Calculated properties

Within DFT (PBEsol), MgZnSn in P6_3/mmc, #194 (remark: doubtful) is found to have a density of states within about 0.2 eV of the Fermi level of 0.333 states/eV per atom. Within r2SCAN meta-GGA, Y2SiMoO8 in I-4 (-1.2% biaxial strain in the (001) plane) is found to have a lowest optical phonon at the zone centre (negative if imaginary) of 78.29 cm⁻¹, a mean electronic relative permittivity of 4.300, a long-wavelength refractive index (mean over directions) of 2.074 and a birefringence (extraordinary less ordinary index) of -0.081. Within DFT (PBEsol), CsRbLi2SnSe4 in P2 is found to have a mean electron mass of 0.32 m_e. NiRh2Zn3 in P4/mmm was studied in BEEF-vdW, where its energy of formation equals -0.36 eV/atom. Within HSE06 hybrid DFT, ordered ZnSe0.25Te0.75 in P3m1, #156 is found to have an elastic Debye temperature of 233.1 K. rock-salt CaO in Fm-3m, #225 (ε = +1.6% along [110], all other strain components zero) was studied in rigid-ion Morse (force field), where its energy relative to the unstrained cell equals 2.126 meV/atom and its uniaxial stress, positive in tension equals 3.073 GPa. HfMo4Se10 in P-3m1, #164 was studied in r2SCAN meta-GGA, where its density of states within about 0.4 eV of the Fermi level equals 0.540 states/eV per atom. Within r2SCAN meta-GGA, SbGaO3 in Pcca, #54 is found to have a highest zone-centre vibration of the computed cell of 805.7 cm⁻¹. Within r2SCAN meta-GGA, YSc2GaN4 in Pmm2, #25 is found to have a lowest optical phonon at the zone centre (negative if imaginary) of 117.7 cm⁻¹. Within LAK, Mg4GeSe3S2 in Cm (remark: doubtful: it includes the strain energy of another functional's geometry) is found to have an energy of formation of -1.13 eV/atom. ordered Si0.5Sn0.5 in P3m1, #156 (ε_biax = -1.2% in the (10-10) plane) was studied in DFT (PBEsol), where its volume equals 26.5 Å³/atom. Within r2SCAN meta-GGA, SrAl in Pm-3m, #221 is found to have a density of 3.093 g/cm³, a mean distance to the nearest neighbour of 3.419 Å, a lattice constant a of 3.948 Å and a mean distance from the Al site to its 8 nearest neighbours of 3.419 Å. In the lab, SrAl (phase not stated) shows a density of 2.782 g/cm³ (X-ray density).